| Formula | Symmetry | Theory | Result |
|---|---|---|---|
| O7RuY3 | Amm2, #38 | r²SCAN | elastic constant (C44) 87.7 GPa; elastic constant (C55) 74.5 GPa; elastic constant (C66) 106 GPa |
| C2H4NaO6P | P2/c | r2SCAN+rVV10 | elastic constant (C11) 49.3 GPa; elastic constant (C12) 13.0 GPa; elastic constant (C13) 27.5 GPa; elastic constant (C22) 34.1 GPa; elastic constant (C23) 15.1 GPa; elastic constant (C33) 43.8 GPa |
| C10H10LiNO3 | C2 | r2SCAN+rVV10 | elastic constant (C44) 3.2 GPa; elastic constant (C55) 5.8 GPa; elastic constant (C66) 12.1 GPa; elastic constant (C15) 5.7 GPa; elastic constant (C25) -0.7 GPa; elastic constant (C35) 2.6 GPa |
| Ba4In2Te2S5 | P4/mbm | r2SCAN+rVV10 | elastic constant (C11) 62.2 GPa; elastic constant (C12) 26.4 GPa; elastic constant (C13) 23.3 GPa; elastic constant (C33) 79.9 GPa; elastic constant (C44) 20.3 GPa; elastic constant (C66) 25.2 GPa |
| Se4Tl3V | I-43m, #217 | r2SCAN+rVV10 | elastic constant (C11) 52.5 GPa; elastic constant (C12) 15.5 GPa; elastic constant (C44) 5.1 GPa |
| CoIr2Rh2 | Immm, #71 | r²SCAN | elastic constant (C11) 566 GPa; elastic constant (C12) 199 GPa; elastic constant (C13) 137 GPa; elastic constant (C22) 443 GPa; elastic constant (C23) 222 GPa; elastic constant (C33) 534 GPa |
| BrO4TbW | P-1, #2 | r²SCAN | elastic constant (C24) 0.4 GPa; elastic constant (C25) 0.3 GPa; elastic constant (C26) 4.9 GPa; elastic constant (C34) 4.0 GPa; elastic constant (C35) 4.8 GPa; elastic constant (C36) 0.4 GPa |
| AsO4Ru | I41md, #109 | r²SCAN | elastic constant (C11) 482 GPa; elastic constant (C12) 17.4 GPa; elastic constant (C13) 126 GPa; elastic constant (C33) 572 GPa; elastic constant (C44) 118 GPa; elastic constant (C66) 31.1 GPa |